TiMo3S7Se (space group Pm), neutral Mo vacancy (next to 4 S and 2 Se), 24-atom cell, from the pure elements; TM (remark: doubtful: it includes the strain energy of another functional's geometry); formation energy 5.86 eV
Al2SeS2 (space group Cc); r2SCAN meta-GGA; formation energy -1.17 eV/atom
GaRhLi2 (space group F-43m), neutral antisite rhodium on the gallium sublattice, 32-atom host supercell; HSE06 hybrid DFT; density of states within about 0.4 eV of the Fermi level 0.300 states/eV per atom
Al6GaAg2 (space group C2/m), neutral neon interstitial defect, 27-atom host supercell; r2SCAN+SOC; density of states within about 0.4 eV of the Fermi level 0.315 states/eV per atom
AgRuScY (space group P4mm); optB88-vdW; density of states within about 0.2 eV of the Fermi level 0.631 states/eV per atom
NiSi, (001)-oriented film, thickness ~8 Å, Co replacing the outermost Ni atoms; r2SCAN meta-GGA; density of states within about 0.2 eV of the Fermi level 0.402 states/eV per atom
CdAg2SiS2Se2 (space group C2), tellurium incorporated on the selenium sublattice, substituted fraction x = 1/8; GW (G0W0@r2SCAN); calculated widest gap near the Fermi level 1.515 eV; calculated gap between filled and empty levels 1.515 eV
Na4AlGa3P4H4 (space group Cm); r2SCAN meta-GGA; density 2.772 g/cm³; mean distance to the nearest neighbour 2.003 Å; lattice constant a 22.41 Å; lattice constant b 3.840 Å; lattice constant c 6.648 Å; β of the conventional cell 107.2 °
Ir3Co (space group P-6m2), (11-20) surface, 8.1 Å film; GGA-PBEsol; surface energy 3.27 J/m2
Y3AsS2 (space group P-3m1); HSE12; calculated band gap 0.00 eV
TiS2 (space group I4/m), neutral S vacancy (site 2 of 2), 36-atom cell, S-rich; MS0 (remark: doubtful: it includes the strain energy of another functional's geometry); formation energy 2.22 eV
Al4Ni4CoTi (space group Cm), (010) surface, 4.1 Å thick layer; HISS; calculated band gap 0.00 eV